Calculated properties

a Si dangling bond (backed by three Si) near the interface of nitrided SiO2 on Si(001) (1.4 Å into the Si from interface 1) was studied in TASK (remark: one site in one model; one charge is only metastable; the same calculation in HSE06 failed its lab check), where its +1/0 trap level above the silicon valence band edge equals -0.47 eV. vacant O site near the junction of HfO2 with the (001) surface of Si (5.2 Å into the amorphous HfO2 from interface 2, the lower (001) face of Si against HfO2, at a site bonded to 3 Hf) was studied in DFT-HSE06 (remark: one site in one model; one charge is only metastable; the glass itself may hold the carrier; this method missed its lab check), where its +1/0 trap level above the silicon valence band edge equals 1.14 eV, its depth of the (+1/0) transition level below the Si conduction band edge equals -0.01 eV, its (+1/0) charge transition level above the VBM of amorphous HfO2 equals 3.83 eV and its trap level (+1/0) below E_C of a-HfO2 equals 1.73 eV. a threefold-coordinated Si atom with one dangling bond and three Si neighbours, near the interface between HfSiO4 and Si(001) (0.6 Å into the Si from interface 2, the lower (001) face of Si against HfSiO4) was studied in DFT-HSE06 (remark: one site in one model; this method failed its lab check), where its +1/0 trap level above the silicon valence band edge equals 0.09 eV, its depth of the (+1/0) transition level below the Si conduction band edge equals 1.04 eV, its (+1/0) charge transition level above the VBM of amorphous HfSiO4 equals 3.42 eV, its trap level (+1/0) below E_C of a-HfSiO4 equals 2.48 eV, its 0/-1 trap level above the silicon valence band edge equals 0.85 eV and its depth of the (0/-1) transition level below the Si conduction band edge equals 0.27 eV. interstitial H near the interface of Si3N4 on Si(001) (4.3 Å into the amorphous Si3N4 from interface 2, bonded to 1 N at charge +1, bonded to 1 Si at charge -1) was studied in DFT-HSE06 (remark: one site in one model; this method missed its lab check), where its +1/-1 trap level above the silicon valence band edge equals 1.04 eV, its depth of the (+1/-1) transition level below the Si conduction band edge equals 0.08 eV, its (+1/-1) charge transition level above the VBM of amorphous Si3N4 equals 2.57 eV and its trap level (+1/-1) below E_C of a-Si3N4 equals 1.87 eV. interstitial hydrogen near the interface between Si4O5N2 and Si(001) (1.9 Å into the amorphous Si4O5N2 from interface 2, bonded to 1 N at charge +1, bonded to 1 Si at charge -1) was studied in DFT-HSE06 (remark: one site in one model; one charge is only metastable; this method missed its lab check), where its +1/0 trap level above the silicon valence band edge equals 1.46 eV, its depth of the (+1/0) transition level below the Si conduction band edge equals -0.33 eV, its (+1/0) charge transition level above the VBM of amorphous Si4O5N2 equals 3.73 eV and its trap level (+1/0) below E_C of a-Si4O5N2 equals 2.27 eV. Within DFT-r2SCAN, an O vacancy near the interface of Al2O3 on Si(001) (1.4 Å into the amorphous Al2O3 from interface 1, the upper (001) face of Si against Al2O3, at a site bonded to 2 Al + 1 Si) (remark: one site in one model; a nearby site is lower; a lower state of another sort isn't counted; the same calculation in HSE06 missed its lab check) is found to have a +1/0 trap level above the silicon valence band edge of 0.43 eV. a dangling bond on nitrogen bridging two silicon atoms, with hydrogen introduced, near the interface of a Si2N2O film on (001)-oriented Si (0.4 Å into the amorphous Si2N2O from interface 1) was studied in DFT-HSE06 (remark: one site in one model; one charge is only metastable; a lower structure may be missing; this method missed its lab check), where its +1/0 trap level above the silicon valence band edge equals -0.53 eV.